Computed values

At the r2SCAN+rVV10 shifted to the HSE06 gap level, Cs₂PoO₃ (space group P321, #150) shows a refractive index at long wavelengths of 1.82, an electronic permittivity of 3.30, a refractive index at 589 nm of 1.86, a birefringence at long wavelengths of 0.084, a birefringence at 589 nm of 0.096 and a Abbe number of 27.
At the DFT-HSE06 level, C₄H₅O₃F₃ (space group C2, #5) shows a calculated band gap of 6.97 eV.
According to r2SCAN+U, double perovskite Ca₂CrSbO₆ has a mean Bader basin volume (Ca) of 11.2 Å³, a mean Bader basin volume (Cr) of 7.7 Å³, a mean Bader basin volume (Sb) of 8.6 Å³ and a mean Bader basin volume (O) of 12.6 Å³.
According to DFT-r2SCAN, LaBiRu₂O₇ (space group Imma, #74) has an electrons per atom (filled shells, La 5d) of 1.1, a band centre from the Fermi level (filled shells, La 5d) of -4.92 eV, an electrons per atom (filled shells, La 4f) of 0.3, a band centre from the Fermi level (filled shells, La 4f) of -3.67 eV, an electrons per atom (filled shells, Bi 6s) of 1.8 and a band centre from the Fermi level (filled shells, Bi 6s) of -9.52 eV.
At the DFT-r2SCAN level, ScCoRhSi₂ (space group I4̄m2, #119) shows a nearest neighbours (Co–Si) of 2.30 Å, a nearest neighbours (Rh–Si) of 2.30 Å and a nearest neighbours (Sc–Si) of 2.97 Å.
At the r2SCAN+rVV10 level, NaUNpS₄ (space group Imma, #74) shows a volume of 27.9 Å³ per atom.
At the r2SCAN+rVV10 level, C₂₆H₂₉NO₆ (space group P1, #1) shows a field gradient Vzz (N) of -4.42 ×10²¹ V/m², a field gradient's asymmetry (N) of 0.12, a quadrupole coupling size (N) of 2.18 MHz and a highest NQR line (N) of 1.70 MHz.
At the r2SCAN shifted to the HSE06 gap + SOC level, Ca₂BiTaO₆ (space group Cmc2₁, #36) shows a refractive index at 589 nm (along a) of 2.03, a refractive index at 589 nm (along b) of 1.97 and a refractive index at 589 nm (along c) of 2.08.